(110)-oriented FeCoNi$_{4}$ surface [Pmm2], slab thickness = 4.0 Å by r²SCAN => E$_{vac}$ − E$_{F}$ 4.94 eV